amorphous indium zinc oxide with an atomic In:Zn ratio of 1:1, O atom (bonded to 2 In and 2 Zn at 1.97 to 2.28 Å) (the higher in coupling of 2 such), defect-free, quenched sample 1
functional: LAK on r²SCAN geometries
remark: such values missed their lab check; a learned potential made the glass
¹⁷O quadrupolar coupling constant C_Q: 2.49 MHz

single Ru adatom on a pseudomorphic W monolayer on Ru(0001)
functional: PBEsol
remark: not checked against measurements; the added element's arrangement is assumed
surface migration energy by the hopping mechanism, easiest direction: 0.410 eV